Simulation summary

iron mononitride (space group I4̄m2), neutral Bᵢ center, biaxial ε∥ = +2.4% on (001), 32 atoms/cell | LDA | D(E) averaged from about 0.4 eV below to about 0.4 eV above EF: 0.476 states/eV per atom
Ca2P (space group R-3m), under -1% of biaxial strain in the (0001) plane | TPSS | D(E) averaged from about 0.4 eV below to about 0.4 eV above EF: 0.489 states/eV per atom
tantalum monoboride (space group Fm3̄m), neutral V_B center, 32 atoms/cell | r2SCAN | D(E) averaged from about 0.4 eV below to about 0.4 eV above EF: 0.230 states/eV per atom
Fe₂CoNiB₄ (space group Pm) | PBE | D(E) averaged from about 0.4 eV below to about 0.4 eV above EF: 0.556 states/eV per atom | spin polarization around the Fermi energy: -39.61 % | maximum site-projected spin moment: 0.736 μ_B
HfTaCN (space group R3m), neutral V_N center, 28 atoms/cell | r2SCAN | D(E) averaged from about 0.4 eV below to about 0.4 eV above EF: 0.305 states/eV per atom
titanium mononitride, neutral V_N center, 32 atoms/cell | PW91 | D(E) averaged from about 0.4 eV below to about 0.4 eV above EF: 0.415 states/eV per atom
AuCu3-type LuGa₃, Ta_Lu center, 12.5% Ta-doped | PBE (remark: doubtful: the k-mesh, or the interpolation on it, may be too coarse) | D(E) averaged from about 0.4 eV below to about 0.4 eV above EF: 0.298 states/eV per atom
C15 ScAl₂ (space group Fd3̄m), Ti_Sc center, on 1 of 8 sublattice sites | r2SCAN | D(E) averaged from about 0.4 eV below to about 0.4 eV above EF: 0.493 states/eV per atom
SiGe2C (space group P-4m2) | PBE | D(E) averaged from about 0.4 eV below to about 0.4 eV above EF: 0.057 states/eV per atom
Ti₃Co₃Ge₂Si (space group P3), neutral Si_Ge center (next to 6 Co and 3 Ti), 27 atoms/cell | PW91 | D(E) averaged from about 0.4 eV below to about 0.4 eV above EF: 0.742 states/eV per atom
Pd4Au3Ag2In3 (space group Imm2), Hg substituting for In (next to 3 Ag, 4 Au and 5 Pd), 16.7% Hg | PBE | D(E) averaged from about 0.4 eV below to about 0.4 eV above EF: 0.337 states/eV per atom
TiCoSi (space group P6̄2m), Ge_Si center (next to 6 Co and 3 Ti), 11.1% Ge-doped | PBE+rVV10L | D(E) averaged from about 0.4 eV below to about 0.4 eV above EF: 0.737 states/eV per atom
ordered Ge₀.₁₂₅Si₀.₈₇₅ (space group R3), neutral V_Ge center, 32 atoms/cell | vdW-DF-C09 | D(E) averaged from about 0.4 eV below to about 0.4 eV above EF: 0.188 states/eV per atom
Ni₂PAsS₂ (space group P2₁) | PBEsol | D(E) averaged from about 0.4 eV below to about 0.4 eV above EF: 0.510 states/eV per atom
CsAgF₃ (space group I4/mcm), K_Cs center, on 1 of 6 sublattice sites | BLYP | D(E) averaged from about 0.4 eV below to about 0.4 eV above EF: 0.255 states/eV per atom
Ta₂TiC₃ (space group Immm), neutral Ti_Ta center, 30 atoms/cell | PBEsol | D(E) averaged from about 0.4 eV below to about 0.4 eV above EF: 0.298 states/eV per atom
WMoRu6 (space group P-6m2), Ag substituting for Ru (site 1 of 2), 8.33% Ag | rVV10 | D(E) averaged from about 0.4 eV below to about 0.4 eV above EF: 0.850 states/eV per atom
NbWTi₂O₈ (space group Pm) | LDA (remark: doubtful: the cell isn't fully relaxed) | D(E) averaged from about 0.4 eV below to about 0.4 eV above EF: 0.420 states/eV per atom
LaRh2B2C (space group I4/mmm), Ba substituting for La, 1 in 5 | PBEsol | D(E) averaged from about 0.4 eV below to about 0.4 eV above EF: 0.421 states/eV per atom
NbW₃S₈ (space group Cm) | r2SCAN+rVV10 (remark: doubtful) | D(E) averaged from about 0.4 eV below to about 0.4 eV above EF: 0.224 states/eV per atom
Ta₂VN₃ (space group P6̄), Hf_Ta center (6-fold site), 25% Hf-doped | r2SCAN | D(E) averaged from about 0.4 eV below to about 0.4 eV above EF: 0.182 states/eV per atom
tetragonal hafnium dihydride, neutral V_H center, 48 atoms/cell | PBEsol | D(E) averaged from about 0.4 eV below to about 0.4 eV above EF: 0.198 states/eV per atom
VNbC₂ (space group P6̄) | PBEsol | D(E) averaged from about 0.4 eV below to about 0.4 eV above EF: 0.532 states/eV per atom
Mn₆Ni₁₆P₇ (space group Fm3̄m), Cl_P center (site 1 of 2), on 1 of 7 sublattice sites | r2SCAN | D(E) averaged from about 0.4 eV below to about 0.4 eV above EF: 0.454 states/eV per atom | spin polarization around the Fermi energy: -10.77 % | total magnetic moment per cell: 24.34 μ_B | maximum site-projected spin moment: 3.821 μ_B
HfWN2 (space group Pmm2), C substituting for N (next to 4 Hf and 2 W), 1 in 16 | PBEsol (remark: doubtful) | D(E) averaged from about 0.4 eV below to about 0.4 eV above EF: 0.136 states/eV per atom
ordered Sn₀.₅Ge₀.₂₅Si₀.₂₅ (space group P3m1), Ga_Si center (next to 1 Ge and 3 Sn), on 1 of 8 sublattice sites | LDA | D(E) averaged from about 0.4 eV below to about 0.4 eV above EF: 0.129 states/eV per atom
ZrTa2C3 (space group P-3m1), neutral H interstitial, 36-atom cell | PBEsol | D(E) averaged from about 0.4 eV below to about 0.4 eV above EF: 0.277 states/eV per atom
PbSi₂Ge₃ (space group P3m1), neutral Geᵢ center, 24 atoms/cell | r2SCAN | D(E) averaged from about 0.4 eV below to about 0.4 eV above EF: 0.178 states/eV per atom
Ba₃Pd₆P₃Sb₂As (space group Cm) | LAK | D(E) averaged from about 0.4 eV below to about 0.4 eV above EF: 0.334 states/eV per atom
WMo7N8 (space group Pmm2), neutral Mo vacancy (site 5 of 5), 32-atom cell | r2SCAN | D(E) averaged from about 0.4 eV below to about 0.4 eV above EF: 0.371 states/eV per atom
In3GaBr3 (space group Pm-3m) | LAK (remark: doubtful) | D(E) averaged from about 0.4 eV below to about 0.4 eV above EF: 0.234 states/eV per atom
Mg₂InSn (space group Cmmm), Pb_Mg center, 12.5% Pb-doped | PBE+D3(BJ) (remark: doubtful: the k-mesh, or the interpolation on it, may be too coarse) | D(E) averaged from about 0.4 eV below to about 0.4 eV above EF: 0.415 states/eV per atom